According to r2SCAN with spin–orbit coupling, BaAgBiSe3 (P21/m) (remark: The undoped crystal's own electrons and holes change the coefficient by 10 μV/K or more up to 10¹⁸ per cm³ at 600 K and up to 10¹⁹ at 900 K, and the second set's often at heavier doping and lower temperature too. Those values, of which some even have their sign reversed, hang on the gap, and on giving electrons and holes the same relaxation time. r2SCAN usually makes a gap too narrow. HSE06 gives these bands a gap of 1.00 eV) has a 300 K intrinsic carrier concentration of 1.9e+14 cm^-3.
According to HSE06 with spin–orbit coupling, BiAsS3 (Pnma) has a 600 K intrinsic carrier concentration of 5.3e+14 cm^-3.
According to r2SCAN with spin–orbit coupling, RbAuCl₄ (rubidium tetrachloroaurate) (C2/c, no. 15) (remark: The holes are so heavy that they may hop rather than move in bands, which the calculation assumes) has a 900 K intrinsic carrier concentration of 4.3e+15 cm^-3.
At the HSE06 with spin–orbit coupling level, Ba₂BiPZn (P2₁/m, no. 11) shows a 300 K intrinsic carrier concentration of 5.9e+13 cm^-3.